Compound, System, Theory, Remark, Result
interstitial H in amorphous In-Ga-Zn oxide (In:Ga:Zn = 2:2:1), "168-atom sample no. 2, Fermi level at the conduction band minimum, against ½H2", HSE06, a learned potential made the glass; not checked against measurements, "minimum E_form over sites (q = -1, non-hydride structures omitted at q = -1) 0.20 eV"
interstitial H in amorphous In-Sn-Zn oxide (In:Sn:Zn = 3:1:2), "mean over samples, Fermi level at the conduction band minimum, against ½H2", r2SCAN, a learned potential made the glass; not checked against measurements, "minimum formation energy among the sites for charge +1 -1.47 eV; minimum E_form over sites (q = -1, non-hydride structures omitted at q = -1) 1.22 eV"
interstitial hydrogen in amorphous indium gallium zinc oxide (In:Ga:Zn = 2:3:1), "number of atoms: 174, sample index: 2, Fermi level: CBM, reference: ½H2", HSE06 (relaxed in HSE06), a learned potential made the glass; not checked against measurements, "E_form at the most stable site (OH beside 2 trapped e⁻, q = -1) -0.32 eV"